DFT results

Formula & Symmetry & Case & Theory & Remark & Result \\
\hline
HfZrO4 & P-4m2 & -1.2% biaxial strain in the (001) plane & DFT-r2SCAN & - & cell volume per atom 10.9 Å³/atom \\
trigonal ordered AlSe$_{0.75}$S$_{0.25}$ & P3m1, no. 156 & +1.6% biaxial strain parallel to (0001), zero out-of-plane strain & PET-MAD-S 1.6+D3(BJ) (machine-learned potential) & - & ΔE vs. the undeformed cell 4.941 meV/atom; mean in-plane stress σ$_{∥}$ (positive = tensile) 1.986 GPa \\
monoclinic ordered SnS$_{1.25}$Se$_{0.75}$ & Cm, no. 8 & Cm atomic arrangement with 33% mixed pairs & PBE+D3(BJ) & - & unit-cell parameter a 24.44 Å; b-axis length 3.734 Å; unit-cell parameter c 6.458 Å; theoretical density 5.095 g/cm^3; average nearest-neighbor distance 2.623 Å; ∠(a, c) of the conventional cell 105.3 ° \\
orthorhombic yttrium indium nitride (Y$_{3}$In$_{5}$N$_{8}$) & Cmm2, no. 35 & +2.4% biaxial strain parallel to (001), zero out-of-plane strain & DFT (LDA) & doubtful & hole effective mass (harmonic mean over directions) 0.522 mₑ; ΔE vs. the undeformed cell 18.43 meV/atom \\
cubic Lu$_{2}$AgTl intermetallic & Fm$\bar{3}$m, no. 225 & at 3 GPa & DFT-r2SCAN & doubtful: the pseudopotential, basis or grid may have caused an error; without LO-TO splitting & highest Γ-point phonon frequency 106 cm⁻¹ \\
K2NiF4-type K2CoF4 & I4/mmm & - & DFT-r2SCAN & - & cell volume per atom 15.2 Å³/atom \\
trigonal Si$_{4}$C$_{3}$Ge & P3m1, no. 156 & - & rev-vdW-DF2 & - & cell volume per atom 13.4 Å³/atom \\
Al2B4N3P3 & P3m1 & - & DFT (LDA) & - & theoretical band gap E$_{g}$ 0.00 eV \\